Simulation summary

Within DFT (r2SCAN), La2Rh4Si3Ti (space group #115) is found to have a calculated bandgap energy of 0.00 eV. AgCsPu2S4 (space group #63) was studied in hybrid DFT (HSE06), where its calculated bandgap energy equals 1.24 eV.